Crystal & System & Functional & Remark & Result \\
\hline
elemental silicon & pair made of a substitutional germanium dopant and the hydrogen interstitial, charge state -1, C_3v symmetry & HSE06 at r2SCAN's lattice & - & bond length r(H–Si) at the defect centre (64-site cell, one-point Brillouin-zone sampling) 1.638 angstrom \\
hydroxyl-terminated monoclinic HfO2(-111) with 2.3 terminal and 2.3 bridged OH per nm² & band of the O-H stretch of weakly hydrogen-bonded OH bonded to Hf (the lower in wavenumber of 2 such; one mode per cell) at the reacting site after the step O-H* + HfI4 → O-HfI3* + HI, A_cell = 1.3 nm² & PBEsol & such values missed their lab check in r2SCAN+rVV10; the product may have lower forms & harmonic frequency 3515 cm-1 \\